DFT results

Compound  Case  Method  Remark  Result
amorphous SiO2 with an OH coverage of 4.1 nm⁻²  etch step (*O)2SiF2 + HF(g) → (*O)SiF3 + *OH (HF breaking the Si-O back bond, with a neighbouring group of the surface as the proton's relay), site with one Si atom initially bonded to two F (1.58, 1.58 Å) and two O (1.59, 1.61 Å), 1.45 nm² surface cell  transition-state theory on ωB97M-V//r2SCAN+rVV10  r2SCAN+rVV10 missed its lab check on barriers; one patch of a glass that a learned potential made; one site of one small amorphous model; the surface is metastable, as it has a lower form  log10 of the rate of crossing the barrier in s⁻¹ (from the gas at 1 Torr, per free site, 25 °C) -31.0; log10 of the rate of crossing the barrier in s⁻¹ (from the gas at 1 Torr, per free site, 250 °C) -16.7; log10 of the rate of crossing the barrier in s⁻¹ (from the gas at 1 Torr, per free site, 600 °C) -9.1; log10 of the rate constant of crossing the barrier in s⁻¹ (from the adsorbed state, 25 °C) -29.5; log10 of the rate constant of crossing the barrier in s⁻¹ (from the adsorbed state, 250 °C) -11.5; log10 of the rate constant of crossing the barrier in s⁻¹ (from the adsorbed state, 600 °C) -2.0
Cl-covered Si(001)-2×1  reaction H(g) + Cl* → HCl(g) (abstraction by a radical) at a surface Si atom, 2.36 nm² cell  transition-state theory on RPBE//r2SCAN+rVV10  r2SCAN+rVV10 missed its lab check on barriers  log10 of the rate of crossing the barrier in s⁻¹ (from the gas at 1 Torr, per free site, 400 °C) 3.9; log10 of the rate of crossing the barrier in s⁻¹ (from the gas at 1 Torr, per free site, 600 °C) 4.4; log10 of the rate of crossing the barrier in s⁻¹ (from the gas at 1 Torr, per free site, 800 °C) 4.7; log10 of the rate of crossing the barrier in s⁻¹ (from the gas at 1 Torr, per free site, 1000 °C) 5.0
Si0.5Ge0.5(100)-(2×1), with one Cl on each dimer atom  etch step (*Ge)(*Si)SiCl2 + HCl(g) → (*Si)SiCl3 + *GeH (HCl breaking the Si-Ge back bond; once the site has reacted with 1 Cl2), 1.22 nm² cell  transition-state theory on r2SCAN+rVV10  this method missed its lab check on barriers; a lower path may exist; includes the strain of a crowded layer; one random arrangement of the alloy  log10 of the rate of crossing the barrier in s⁻¹ (from the gas at 1 Torr, per free site, 25 °C) -22.4; log10 of the rate of crossing the barrier in s⁻¹ (from the gas at 1 Torr, per free site, 250 °C) -11.8; log10 of the rate of crossing the barrier in s⁻¹ (from the gas at 1 Torr, per free site, 600 °C) -6.1; log10 of the rate constant of crossing the barrier in s⁻¹ (from the adsorbed state, 25 °C) -16.1; log10 of the rate constant of crossing the barrier in s⁻¹ (from the adsorbed state, 250 °C) -4.5